DFT results

Task: estimate the r2SCAN+D3(BJ)-ATM result for ScPtAgAl [F-43m] (on the lattice of ScPtCuAl).
Answer: near-Fermi-level density of states (DOS, window half-width ≈ 0.2 eV) 0.407 states/eV per atom and mean Fermi velocity ⟨vF⟩ 6.170 10⁵ m/s

Task: estimate the PBEsol result for AgCuCdSiSe4 [I-4].
Answer: elastic modulus C33 75.73 GPa, elastic modulus C44 26.83 GPa, νH 0.360, speed of sound (longitudinal, polycrystalline) 4.031 km/s, transverse elastic wave velocity in the polycrystal 1.888 km/s and Debye characteristic temperature from elastic data 221.1 K